Simulation summary

| formula | functional | work of separation (WoS) [J/m²] | minimum distance across the interface d$_{min}$ [Å] | interface dipole (ID) [eV] |
|---|---|---|---|---|
| hexagonal ZnO(11-20)/monoclinic As$_2$Te$_3$(001) junction, lattice match 2 | r2SCAN+rVV10 | 0.525 | 1.89 | 0.490 |